First-principles data

Crystal; Symmetry; Functional; Remark; Formation energy [eV/atom]
VGaRb4F12; P-3m1, no. 164; PBEsol; -; -2.83
Sr2TiSnO6; P4/mmm; r2SCAN; doubtful: it includes the strain energy of another functional's geometry; -2.94
Al3PAsSb; P3m1, no. 156; PBE; -; -0.39
CaGeCl4; P4/nmm, no. 129; revTPSS; doubtful: it includes the strain energy of another functional's geometry; -1.46